First-principles data

Q: What does G0W0@ωB97X-D3(BJ)//ωB97X-D3(BJ) give for gaseous W(NtBu)2 (name: bis(tert-butylimido)tungsten) (remark: not checked against measurements; spin-contaminated)?
A: The vertical ionization energy from occupied level 1 (counted from the HOMO, degenerate levels as one) is 6.9 eV, the vertical ionization energy from occupied level 2 (counted from the HOMO, degenerate levels as one) is 9.0 eV, the vertical ionization energy from occupied level 3 (counted from the HOMO, degenerate levels as one) is 9.4 eV, the vertical ionization energy from occupied level 4 (counted from the HOMO, degenerate levels as one) is 10.1 eV, the vertical ionization energy from occupied level 5 (counted from the HOMO, degenerate levels as one) is 11.8 eV and the vertical ionization energy from occupied level 6 (counted from the HOMO, degenerate levels as one) is 12.3 eV.

Q: What does G0W0@ωB97X-D3(BJ)//ωB97X-D3(BJ) give for gaseous HfCl3Br (name: bromotrichlorohafnium) (remark: not checked against measurements)?
A: The vertical ionization energy from occupied level 1 (counted from the HOMO, degenerate levels as one) is 11.5 eV, the vertical ionization energy from occupied level 2 (counted from the HOMO, degenerate levels as one) is 12.2 eV, the vertical ionization energy from occupied level 3 (counted from the HOMO, degenerate levels as one) is 12.6 eV, the vertical ionization energy from occupied level 4 (counted from the HOMO, degenerate levels as one) is 12.6 eV, the vertical ionization energy from occupied level 5 (counted from the HOMO, degenerate levels as one) is 13.1 eV and the vertical ionization energy from occupied level 6 (counted from the HOMO, degenerate levels as one) is 13.6 eV.

Task: estimate the G0W0@ωB97X-D3(BJ)//ωB97X-D3(BJ) result for gaseous FeO2 (name: iron dioxide) (remark: not checked against measurements; a ground state's spin is unsure).
Answer: vertical ionization energy from occupied level 1 (counted from the HOMO, degenerate levels as one) 10.6 eV, vertical ionization energy from occupied level 2 (counted from the HOMO, degenerate levels as one) 10.8 eV, vertical ionization energy from occupied level 3 (counted from the HOMO, degenerate levels as one) 11.1 eV, vertical ionization energy from occupied level 4 (counted from the HOMO, degenerate levels as one) 11.8 eV, vertical ionization energy from occupied level 5 (counted from the HOMO, degenerate levels as one) 11.9 eV and vertical ionization energy from occupied level 6 (counted from the HOMO, degenerate levels as one) 12.2 eV

Q: What does G0W0@ωB97X-D3(BJ)//ωB97X-D3(BJ) give for gaseous In(vinyl)2 (name: divinylindium) (remark: not checked against measurements)?
A: The vertical ionization energy from occupied level 1 (counted from the HOMO, degenerate levels as one) is 7.2 eV, the vertical ionization energy from occupied level 2 (counted from the HOMO, degenerate levels as one) is 9.2 eV, the vertical ionization energy from occupied level 3 (counted from the HOMO, degenerate levels as one) is 9.7 eV, the vertical ionization energy from occupied level 4 (counted from the HOMO, degenerate levels as one) is 10.1 eV, the vertical ionization energy from occupied level 5 (counted from the HOMO, degenerate levels as one) is 11.8 eV and the vertical ionization energy from occupied level 6 (counted from the HOMO, degenerate levels as one) is 12.4 eV.